Compound  Case  Functional  Remark  Ti–V pair migration energy along [2-1-10] (Ru sites) [eV]  Ti–V pair migration energy along [01-10] (Ru sites) [eV]
Ti diffusion along the coincidence interface of Ru(0001) with two sheets of graphene  matched at 13:16 surface cells, rotated by 13.9°, graphene strained by -1% and -1%  r²SCAN+rVV10  the same calculation in r2SCAN missed its lab check; an idealized interface  2.15  2.15